DFT results

* a single Mo adatom on Cu(110) under 3% of biaxial tension: r2SCAN+rVV10 (remark: the adatom is metastable, as it's lower once it enters or rearranges the surface) d_min(adatom–Cu) at the lowest-energy adsorption site 2.56 Å, perpendicular height over the clean surface's highest atom, in the most favorable site 1.37 Å, atoms-in-molecules (AIM) charge at the lowest-energy site 0.39 e, Hirshfeld spin moment (absolute value) of the adsorbed atom at its global-minimum adsorption site 3.75 μB